Simulation summary

compound  symmetry  method  result
ZnCd5Se2Te4  P3m1  Stillinger-Weber (force field)  elastic modulus C44 21.56 GPa; highest zone-center phonon frequency of the computed cell 287.0 1/cm; VRH Poisson's ratio 0.291; polycrystalline longitudinal sound velocity 3.706 km/s; polycrystalline transverse sound velocity 2.011 km/s; θ_D from elastic constants 213.0 K
trigonal Ga₂B₂P₃Sb  P3m1  MACE-MPA-0 (machine-learned potential)  elastic modulus C44 0.83 GPa; highest zone-center phonon frequency of the computed cell 531.5 1/cm; VRH Poisson's ratio 0.357
hexagonal ZrHfCSe  P6̄m2  PET-OMAD-S (machine-learned potential)  elastic modulus C44 131.4 GPa; highest zone-center phonon frequency of the computed cell 567.8 1/cm; VRH Poisson's ratio 0.222; polycrystalline longitudinal sound velocity 5.584 km/s; polycrystalline transverse sound velocity 3.337 km/s; θ_D from elastic constants 439.0 K
hexagonal Cu₂Ti  P6/mmm  EAM (force field)  elastic modulus C44 24.55 GPa; highest zone-center phonon frequency of the computed cell 237.9 1/cm; VRH Poisson's ratio 0.316; polycrystalline longitudinal sound velocity 4.830 km/s; polycrystalline transverse sound velocity 2.504 km/s; θ_D from elastic constants 346.0 K